We ran r²SCAN on the (210) face of Rb$_{2}$KAlF$_{6}$ in Fm$\bar{3}$m and found that its surface energy is 0.5 J m-2. When Sc$_{3}$VO$_{6}$ in R$\bar{3}$ is calculated with r2SCAN+U (remark: the magnetic order is undecided), the total magnetic moment per atom is 0.2 μ_B/atom.